Calculated properties

pristine am-InGaZnO4 surface, Si atom (in Cl5Si2; bonded to 3 Cl and Si) of reacted Si2Cl6 (split into Cl5Si2 (on O and Zn) and Cl (on Ga)), coverage = 0.86/nm2
functional: HSE06 ΔSCF on r²SCAN+rVV10 geometries
remark: not checked against measurements; one small patch, and a learned potential made the glass; other products may be lower
Si 2p3/2 binding energy shift relative to Si bonded to 3 Cl and Si in gas-phase Si2Cl6: -0.24 eV

the gas-phase dissociation O2CH → HCO + O, parent molecule: the neutral radical of the formato ligand
functional: ωB97M-V//ωB97X-D3(BJ)
remark: not checked against measurements
0 K bond dissociation energy: 4.27 eV

CuZr5Sb3 [P6_3/mcm], r2SCAN-relaxed structure
functional: r²SCAN+SOC
a-axis ρ₀λ figure of merit in the constant-mean-free-path approximation: 43.2 ×10⁻¹⁶ Ω m²
ρ₀λ product along c (constant mean free path approximation): 12.6 ×10⁻¹⁶ Ω m²
ρ·λ (constant-MFP model, with ρ taken as 3/Tr σ): 23.9 ×10⁻¹⁶ Ω m²

β-Si3N4(0001) with surface group densities of 6.0 nm⁻² (OH) and 6.0 nm⁻² (NH), reaction N-H* + MoOF4 → N-MoOF3* + HF, lateral cell area: 1.50 nm²
functional: optB88-vdW//r²SCAN+rVV10
remark: r2SCAN+rVV10 missed its lab check on barriers; a lower path may exist; includes a surface proton's move; the slab has a lower form
E_TS − E_IS, with the adsorbed state as initial state (IS): 2.40 eV

AuCu3 [Pm-3m], glide on (111) with slip vector 1/2[1-10], slip between atomic layers 2.19 Å apart, 2% in-plane biaxial compression
functional: DFT-r2SCAN
remark: not checked against measurements
unstable SFE with out-of-plane relaxation only: 466 mJ/m²
normalised shear displacement at the peak of the γ-line, out-of-plane relaxation only: 0.53
ideal shear strength (atoms relaxed only normal to the slip plane): 5.39 GPa
generalized stacking fault energy (GSFE) at the end of the slip path, relaxed only normal to the fault plane: 126 mJ/m²

amorphous Ga2O3, O atom (bonded to 3 Ga; 2.42 Å from the defect) at an O vacancy (charge 0; the missing O was bonded to 3 Ga; nearest metals Ga at 1.4 Å, Ga at 1.6 Å, Ga at 2.1 Å, Ga at 3.0 Å and Ga at 3.4 Å)
functional: LAK on r²SCAN geometries
remark: such values missed their lab check; a learned potential made the glass
oxygen-17 quadrupolar coupling C_Q: 5.14 MHz

gas-phase ion-pair formation e⁻ + NiCpF → NiCp⁺ + F⁻ + e⁻
functional: ωB97M-V//ωB97X-D3(BJ)
remark: not checked against measurements
E_th (thermochemical, 0 K): 8.70 eV

the reaction SiClI2* → SiClI* + I* on Si-terminated C49-TiSi2(021) (axes a < c < b)
functional: harmonic transition-state theory on RPBE//rev-vdW-DF2
remark: the barrier may be far too high, as the path may not begin at the reactant's lowest pose
log10 of the backward rate constant in site⁻¹ s⁻¹ at 300 °C and unit coverages: 3.2

gas-phase reaction SbCl → Sb + Cl
functional: ωB97M(2)//PBE0-D3(BJ)
bond dissociation enthalpy at 298 K: 300.1 kJ mol⁻¹

SiH3OC(CH3)(CHC(CH3)(O))* → acac* + SiH3* on Co/Si-terminated CoSi2(110), acac: acetylacetonate
functional: harmonic transition-state theory on r²SCAN+rVV10//rev-vdW-DF2
remark: the same calculation in rev-vdW-DF2 missed its lab check on barriers; it probably has a faster way to split
log10 of the backward rate constant in site⁻¹ s⁻¹ at 300 °C and unit coverages: -3.9
log10 γ at 300 °C, γ = reaction probability per gas-surface collision: 0.0

N–Kr pair (neutral atoms, isolated), for the lowest-energy unrestricted determinant found
functional: scalar-relativistic r²SCAN
⟨S²⟩(R = 1.5 Å): 0.76
⟨S²⟩(R = 1.6 Å): 0.76
⟨S²⟩(R = 1.8 Å): 0.76
⟨S²⟩(R = 2 Å): 3.76
⟨S²⟩(R = 2.2 Å): 3.76
⟨S²⟩(R = 2.4 Å): 3.76

(100) AlCu surface [C2/m], outer planes as cut: Cu/Al/Al/Cu at depths of 0.0/0.9/1.2/1.3 Å, axes: 12.1 × 4.1 × 6.9 Å
functional: RPBE//rev-vdW-DF2
remark: not checked against measurements
E_vac − E_F: 4.10 eV